Calculated properties

According to r²SCAN on HSE06 geometries, Nb incorporated on the Si sublattice (Nb_Si) in α-quartz O2Si (charge -1, spin 1, about C2 symmetry, nucleus: O with 2 Si at 1.61 to 1.63 Å, 3.4 Å from the atom with the most spin, mean of 2 alike) (remark: in a test radical the isotropic part was over 25% off the all-electron value) has a ¹⁷O Fermi contact term of -1.24 MHz and a ¹⁷O anisotropic hfi parameter (A∥ − a)/2 of -0.41 MHz.